Simulation summary

* GaAs [F-43m, no. 216], periodically ordered alloy containing 1 Si_As per 8 As lattice sites, cell formula Ga8As7Si, SG F-43m, charge 0, shear plane (111), shear direction [11-2], other σij = 0: r2SCAN strain energy (at 42% shear strain) 269.8 meV/atom
* reaction Mo(CH2CHCH2)Cp(CO)2* + O* → Mo(CH2CHCH2)(CO)2* + cyclo[CH(O)CHCHCHCH]* on Mo(110) precovered with 4.6 O per nm², periodic surface cell of 1.75 square nanometres: optB88-vdW//rev-vdW-DF2 (remark: the same calculation in rev-vdW-DF2 missed its lab check on clean surfaces' barriers; the barrier may be too low, as DFT didn't follow the whole path; DFT didn't follow the whole path) activation barrier from the separately adsorbed reactants 3.60 eV
* Pt(CH3)2(CO)2 on Si-terminated PtSi(011) (cell axes b < a < c) pre-covered with 2.5 H/nm², periodic surface cell of 1.58 square nanometres: optB88-vdW//rev-vdW-DF2 (remark: the same calculation in rev-vdW-DF2 missed its lab check on clean surfaces; it may split as it lands) adsorption energy (negative if bound) -1.42 eV, change in adsorption energy from the clean surface (positive if weaker) 0.01 eV
* gas-phase reaction of InCl3 with (CH3)3CNH2 to form In((CH3)3CNH)Cl2 by proton transfer and HCl elimination: CCSD(T)//ωB97X-D3(BJ) reaction enthalpy at 298 K 71.8 kJ/mol